| Crystal | Case | Method | Remark | Bader charge of the reacting W atom at the transition state [e] | Bader charge of the reacting O atom at the transition state [e] | Bader charge of the reacting Hf atom at the transition state [e] | Bader charge of the reacting Cl atom at the transition state [e] |
|---|---|---|---|---|---|---|---|
| bare W(110) | reaction [C2H3O2]* + HfCpCl3 → Cl* + [C2H3O2]Hf(C5H5)Cl2* (HfCpCl3 = trichloro(cyclopentadienyl)hafnium) at a full inhibitor layer of acetic acid (bound by AcOH → C2H3O2* + ½ H2; 7.4 per nm²), less one molecule per cell,, 1.48 nm² cell | r²SCAN+rVV10 | an unconfirmed saddle | 0.32 | -1.27 | 2.42 | -0.65 |